DFT results

We ran r²SCAN on intermetallic LaMg2Ag2Sn2 in R-3m and found that its elastic constant C11 is 137 GPa, its elastic constant C12 is 40.0 GPa, its elastic constant C13 is 33.6 GPa, its elastic constant C33 is 103 GPa, its elastic constant C44 is 32.1 GPa and its elastic constant C14 is 24.2 GPa.
We ran r²SCAN on AsSb2Sc4Te in P2/m and found that its elastic constant C11 is 133 GPa, its elastic constant C12 is 38.9 GPa, its elastic constant C13 is 51.8 GPa, its elastic constant C22 is 133 GPa, its elastic constant C23 is 51.2 GPa and its elastic constant C33 is 122 GPa.
When Na2HPO4·H2O in P-1 is calculated with r²SCAN, the elastic constant C45 is -0.7 GPa, the elastic constant C46 is 1.2 GPa and the elastic constant C56 is 0.5 GPa.
We ran r²SCAN on Ba2O7Si2Zn in C2/c and found that its elastic constant C11 is 167 GPa, its elastic constant C12 is 53.4 GPa, its elastic constant C13 is 59.7 GPa, its elastic constant C22 is 130 GPa, its elastic constant C23 is 50.8 GPa and its elastic constant C33 is 150 GPa.
When intermetallic Ag3Zn5 in Cmmm is calculated with r²SCAN, the elastic constant C44 is 4.5 GPa, the elastic constant C55 is 67.3 GPa and the elastic constant C66 is 65.1 GPa.
We ran r²SCAN on Mg14TiZn in P-6m2 and found that its elastic constant C11 is 73.7 GPa, its elastic constant C12 is 36.6 GPa, its elastic constant C13 is 18.2 GPa, its elastic constant C33 is 98.5 GPa and its elastic constant C44 is 23.4 GPa.
We ran r²SCAN+U on FeGe2NaO6 pyroxene and found that its elastic constant C11 is 175 GPa, its elastic constant C12 is 61.5 GPa, its elastic constant C13 is 52.1 GPa, its elastic constant C22 is 153 GPa, its elastic constant C23 is 55.8 GPa and its elastic constant C33 is 201 GPa.
When Sc2PdSi (scandium palladium silicide) in P21/m is calculated with r²SCAN, the elastic constant C46 is 2.8 GPa.
We ran r²SCAN on La2Mn3ZnGe4 in P-4m2 and found that its elastic constant C11 is 161 GPa, its elastic constant C12 is 35.5 GPa, its elastic constant C13 is 50.0 GPa, its elastic constant C33 is 126 GPa, its elastic constant C44 is 60.0 GPa and its elastic constant C66 is 55.0 GPa.
We ran r²SCAN on LaZn2AlGe (lanthanum zinc aluminum germanide) in P4/nmm and found that its elastic constant C11 is 149 GPa, its elastic constant C12 is 35.5 GPa, its elastic constant C13 is 58.2 GPa, its elastic constant C33 is 137 GPa, its elastic constant C44 is 58.1 GPa and its elastic constant C66 is 54.3 GPa.
When ZnSn2Se4 (zinc tin selenide) in C2 is calculated with r²SCAN+rVV10, the elastic constant C46 is -0.1 GPa.
We ran r²SCAN on intermetallic LaIrPtAl2 in P4/nmm and found that its elastic constant C11 is 191 GPa, its elastic constant C12 is 112 GPa, its elastic constant C13 is 99.9 GPa, its elastic constant C33 is 183 GPa, its elastic constant C44 is 44.5 GPa and its elastic constant C66 is 42.4 GPa.
We ran r²SCAN+rVV10 on CaBi2O4 (calcium bismuth oxide) in C2/m and found that its elastic constant C11 is 92.1 GPa, its elastic constant C12 is 26.0 GPa, its elastic constant C13 is 24.6 GPa, its elastic constant C22 is 148 GPa, its elastic constant C23 is 54.3 GPa and its elastic constant C33 is 93.9 GPa.
When intermetallic WPt4 in I4/m is calculated with r²SCAN, the elastic constant C11 is 424 GPa, the elastic constant C12 is 218 GPa, the elastic constant C13 is 242 GPa, the elastic constant C33 is 422 GPa, the elastic constant C44 is 151 GPa and the elastic constant C66 is 110 GPa.
When GeInTe3 in P-31m is calculated with r²SCAN+rVV10, the elastic constant C11 is 78.4 GPa, the elastic constant C12 is 25.5 GPa, the elastic constant C13 is 10.2 GPa, the elastic constant C33 is 28.2 GPa, the elastic constant C44 is 8.4 GPa and the elastic constant C15 is 2.2 GPa.
We ran r²SCAN on intermetallic BaSr5Zn4 in P4/mmm and found that its elastic constant C11 is 43.2 GPa, its elastic constant C12 is 9.9 GPa, its elastic constant C13 is 10.4 GPa, its elastic constant C33 is 37.5 GPa, its elastic constant C44 is 13.1 GPa and its elastic constant C66 is 15.2 GPa.
When Ti2NiAs (titanium nickel arsenide) in P21/m is calculated with r²SCAN, the elastic constant C46 is 10.1 GPa.
We ran r²SCAN+rVV10 on C14H9ClN2O2 in P21 and found that its elastic constant C46 is -5.2 GPa.
When SrIn2CrF8 in P-1 is calculated with r²SCAN+U, the elastic constant C24 is 4.2 GPa, the elastic constant C25 is 1.3 GPa, the elastic constant C26 is 10.1 GPa, the elastic constant C34 is -11.5 GPa, the elastic constant C35 is 10.5 GPa and the elastic constant C36 is -1.7 GPa.
We ran r²SCAN+rVV10 on C12H14N4O3 in P-1 and found that its elastic constant C11 is 25.6 GPa, its elastic constant C12 is 8.3 GPa, its elastic constant C13 is 8.2 GPa, its elastic constant C22 is 20.5 GPa, its elastic constant C23 is 7.2 GPa and its elastic constant C33 is 22.8 GPa.
When Sc2SnP (scandium tin phosphide) in Cmcm is calculated with r²SCAN, the elastic constant C11 is 135 GPa, the elastic constant C12 is 43.9 GPa, the elastic constant C13 is 70.2 GPa, the elastic constant C22 is 182 GPa, the elastic constant C23 is 34.1 GPa and the elastic constant C33 is 147 GPa.
When AgGeF5 in C2/c is calculated with r²SCAN, the elastic constant C46 is 2.0 GPa.
When Y2Zr2N3 in C2/m is calculated with r²SCAN, the elastic constant C46 is 3.2 GPa.
We ran r²SCAN+rVV10 on C12H14O2 in P-1 and found that its elastic constant C44 is 10.9 GPa, its elastic constant C55 is 13.8 GPa, its elastic constant C66 is 9.6 GPa, its elastic constant C14 is -0.2 GPa, its elastic constant C15 is 5.2 GPa and its elastic constant C16 is -1.8 GPa.
When Ba4S2SeTe in P2/m is calculated with r²SCAN+rVV10, the elastic constant C44 is 32.4 GPa, the elastic constant C55 is 32.4 GPa, the elastic constant C66 is 23.7 GPa, the elastic constant C15 is -11.3 GPa, the elastic constant C25 is 11.2 GPa and the elastic constant C35 is 0.1 GPa.
We ran r²SCAN on intermetallic HfCoIn in Cmcm and found that its elastic constant C11 is 188 GPa, its elastic constant C12 is 45.8 GPa, its elastic constant C13 is 90.4 GPa, its elastic constant C22 is 155 GPa, its elastic constant C23 is 65.6 GPa and its elastic constant C33 is 168 GPa.
When Ti2CuSi2 (titanium copper silicide) in C2/m is calculated with r²SCAN, the elastic constant C11 is 249 GPa, the elastic constant C12 is 129 GPa, the elastic constant C13 is 87.5 GPa, the elastic constant C22 is 228 GPa, the elastic constant C23 is 119 GPa and the elastic constant C33 is 277 GPa.
We ran r²SCAN on Tutton salt Rb2Mg(SO4)2·6H2O and found that its elastic constant C46 is -0.1 GPa.
When intermetallic CaMg5Au6 in P2/m is calculated with r²SCAN, the elastic constant C11 is 136 GPa, the elastic constant C12 is 70.2 GPa, the elastic constant C13 is 43.1 GPa, the elastic constant C22 is 106 GPa, the elastic constant C23 is 69.0 GPa and the elastic constant C33 is 131 GPa.
We ran r²SCAN on GeRh4Sb3 in Pm and found that its elastic constant C44 is 76.1 GPa, its elastic constant C55 is 86.7 GPa, its elastic constant C66 is 91.1 GPa, its elastic constant C15 is 8.2 GPa, its elastic constant C25 is 1.8 GPa and its elastic constant C35 is -1.4 GPa.
When Gd2Mo2C3 (gadolinium molybdenum carbide) in C2/m is calculated with r²SCAN, the elastic constant C46 is -13.2 GPa.
When AsCd2Ge2P3 in C2 is calculated with r²SCAN, the elastic constant C44 is 47.1 GPa, the elastic constant C55 is 31.4 GPa, the elastic constant C66 is 49.6 GPa, the elastic constant C15 is -15.5 GPa, the elastic constant C25 is 1.7 GPa and the elastic constant C35 is 9.5 GPa.